DFT results

Calculations on CuGa$_{3}$Nd$_{3}$ (space group C2/m, no. 12) with phonons alone in r2SCAN, at 300 K yield a r2SCAN electron mean free path at 300 K of 2.6 nm.
With phonons alone in r2SCAN, at 300 K, we obtain for In$_{4}$PbSr$_{3}$ (space group Cmcm, no. 63) a r2SCAN electron mean free path at 300 K of 12.3 nm.
With phonons alone in r2SCAN, at 300 K, we obtain for LaPt5 (space group P6/mmm) a r2SCAN electron mean free path at 300 K of 5.1 nm.
Calculations on AsIrLa (space group I4$_{1}$md, no. 109) with phonons alone in r2SCAN, at 300 K yield a r2SCAN electron mean free path at 300 K of 2.1 nm.
Calculations on B$_{3}$Ni$_{7}$ (space group P6$_{3}$mc, no. 186) with phonons alone in r2SCAN, at 300 K yield a r2SCAN electron mean free path at 300 K of 4.7 nm.
With phonons alone in r2SCAN, at 300 K, we obtain for AlMoSi (space group P3$_{2}$12, no. 153) a r2SCAN electron mean free path at 300 K of 4.4 nm.
With phonons alone in r2SCAN, at 300 K, we obtain for GePdSc (space group P$\bar{6}$2m, no. 189) a r2SCAN electron mean free path at 300 K of 3.3 nm.
With phonons alone in r2SCAN, at 300 K, we obtain for Li2NiGa (space group F-43m) a r2SCAN electron mean free path at 300 K of 9.9 nm.
With phonons alone in r2SCAN, at 300 K, we obtain for B$_{3}$NTi$_{3}$ (space group Cmcm, no. 63) a r2SCAN electron mean free path at 300 K of 7.4 nm.
Calculations on Hg$_{3}$STl$_{3}$ (space group P2$_{1}$/m, no. 11) with phonons alone in r2SCAN, at 300 K yield a r2SCAN electron mean free path at 300 K of 4.1 nm.
With phonons alone in r2SCAN, at 300 K, we obtain for Ca2Pt2In (space group C2/c) a r2SCAN electron mean free path at 300 K of 13.0 nm.
With phonons alone in r2SCAN, at 300 K, we obtain for Ni3PtGa4 (space group R3) a r2SCAN electron mean free path at 300 K of 10.2 nm.
With phonons alone in r2SCAN, at 300 K, we obtain for ScZr2Bi (space group Cmcm) a r2SCAN electron mean free path at 300 K of 2.8 nm.
With phonons alone in r2SCAN, at 300 K, we obtain for MgNd$_{2}$Sb$_{4}$ (space group P$\bar{4}$m2, no. 115) a r2SCAN electron mean free path at 300 K of 9.4 nm.
Calculations on Hf5N4 (space group P-3m1) with phonons alone in r2SCAN, at 300 K yield a r2SCAN electron mean free path at 300 K of 4.0 nm.
Calculations on Ca$_{2}$GeZn$_{5}$ (space group Cmcm, no. 63) with phonons alone in r2SCAN, at 300 K yield a r2SCAN electron mean free path at 300 K of 4.0 nm.